First-principles data

the 8-formula-unit SrZrO$_{3}$ perovskite supercell with 2 Ca substituted for Sr (unstressed P21/m structure, one quasi-random configuration, a ≤ b ≤ c in pseudocubic notation) was studied in PBEsol on r2SCAN+rVV10 geometries (remark: not checked against measurements), where its mean Ca Born charge Z* parallel to a equals 2.41 e, its average Z*$_{bb}$(Ca) equals 2.33 e, its site-averaged BEC of Ca along c equals 2.66 e, its mean Sr Born charge Z* parallel to a equals 2.43 e, its average Z*$_{bb}$(Sr) equals 2.52 e and its site-averaged BEC of Sr along c equals 2.48 e.